According to DFT (LDA), r-TiO2 (rutile phase) ((001) thin film, +2% in-plane biaxial strain, I-4 structure, parent rutile axes a ≤ b) (remark: the same calculation in PBEsol on the r2SCAN+rVV10 structure missed its lab check; its symmetry isn't settled) has an optical dielectric constant along the a axis of 7.05, an electronic dielectric constant ε_∞ along b of 7.05 and an ε_∞ (E ∥ c) of 8.84.

At the DFT-PBEsol level, r-TiO2 (rutile phase) (coherent (001) epitaxy on RuO2, film space group P42/mnm, axes as in ideal rutile, chosen so that a ≤ b) (remark: the same calculation in PBEsol on the r2SCAN+rVV10 structure missed its lab check) shows an optical dielectric constant along the a axis of 7.63, an electronic dielectric constant ε_∞ along b of 7.63 and an ε_∞ (E ∥ c) of 8.66.

According to DFT (LDA), Hf-substituted anatase TiO2 (3 Hf on Ti sites per 8 formula units) (one SQS supercell relaxed to zero stress, P2 symmetry, parent anatase axes, a ≤ b) (remark: the same calculation in PBEsol on the r2SCAN+rVV10 structure missed its lab check) has an optical dielectric constant along the a axis of 5.77, an electronic dielectric constant ε_∞ along b of 5.77 and an ε_∞ (E ∥ c) of 5.30.

According to PBEsol on r2SCAN+rVV10 geometries, rutile TiO2 with 1 Ca for Ti and 1 O vacancy in 8 formula units (lowest arrangement found, stress-free, space group Cm, the ideal rutile cell's axes a ≤ b) (remark: this method missed its lab check) has an optical dielectric constant along the a axis of 5.57, an electronic dielectric constant ε_∞ along b of 5.57 and an ε_∞ (E ∥ c) of 6.18.

According to DFT-PBEsol, perovskite CaTiO3 (stress-free, space group Pnma, pseudocubic axes a ≤ b ≤ c) (remark: the same calculation in PBEsol on the r2SCAN+rVV10 structure missed its lab check; its symmetry isn't settled) has an optical dielectric constant along the a axis of 6.29, an electronic dielectric constant ε_∞ along b of 6.32 and an ε_∞ (E ∥ c) of 6.32.

According to PBEsol on r2SCAN+rVV10 geometries, a rutile TiO2 supercell (8 formula units) with 1 Te substituting for Ti (stress-free, space group Cm, the ideal rutile cell's axes a ≤ b) (remark: this method missed its lab check) has an optical dielectric constant along the a axis of 7.77, an electronic dielectric constant ε_∞ along b of 7.77 and an ε_∞ (E ∥ c) of 10.16.

According to DFT (LDA), TiO2:La (rutile, 2 La_Ti + 1 V_O in 8 f.u.) (lowest-energy configuration sampled, (001) thin film at +2% biaxial epitaxial strain, space group P1, axes referred to ideal rutile with a ≤ b) (remark: the same calculation in PBEsol on the r2SCAN+rVV10 structure missed its lab check; the rutile cell is partly reconstructed) has an optical dielectric constant along the a axis of 4.99, an electronic dielectric constant ε_∞ along b of 5.13 and an ε_∞ (E ∥ c) of 5.60.

According to PBEsol on r2SCAN+rVV10 geometries, Sc/Sb co-substituted anatase TiO2 with 2 Sc and 2 Sb on the Ti sublattice per 8 f.u. (minimum-energy configuration among those examined, symmetry P2221, at zero applied stress, ideal anatase axes ordered a ≤ b) (remark: this method missed its lab check) has an optical dielectric constant along the a axis of 5.17, an electronic dielectric constant ε_∞ along b of 5.17 and an ε_∞ (E ∥ c) of 5.11.